Computed values

Ag2Au2Zn3 (space group C2/m, no. 12) / r2SCAN / stiffness coefficient c46: -2.1 GPa
PtS2Cl6 (space group P-1, no. 2) / r2SCAN+rVV10 / E_coh (SOC): 2.60 eV atom⁻¹
Sc5Co4In (space group P4/mmm, no. 123) / r2SCAN / Js: 0.11 T / spin polarisation at the Fermi level: 19 %
Cs2Li3Br5 (space group C2/m, no. 12) / r2SCAN+rVV10 / me*: 0.39 m_e
CdZn2O3 (space group Cc, no. 9) / r2SCAN shifted to the HSE06 gap / n(0): 2.11 / ε_inf: 4.44 / refractive index at 589 nm: 2.29 / double refraction at long wavelengths: 0.018 / birefringence (λ = 589 nm): 0.013 / absorption threshold for vertical transitions at α = 1 μm⁻¹: 1.73 eV
IrNb4Se10 (space group P-1) / r2SCAN+rVV10 / Ir 5d orbital occupancy per atom: 7.7 / DOS-weighted average of E − EF over occupied Ir 5d states: -3.43 eV / Nb 4d orbital occupancy per atom: 4.0 / Se 4p orbital occupancy per atom: 4.3 / DOS-weighted average of E − EF over occupied Se 4p states: -3.53 eV
Li2BaGeSeS3 (space group Cm) / r2SCAN / electron mass parallel to the a-axis: 0.39 m_e / conduction-band effective mass along b: 0.49 m_e / electron effective mass perpendicular to the ab plane: 0.50 m_e
RbBBr3 (space group Pnnm, no. 58) / r2SCAN+rVV10 / distance between nearest boron atoms: 1.70 Å / B–Br nearest-neighbor distance: 2.06 Å / Rb–Br nearest-neighbor distance: 3.58 Å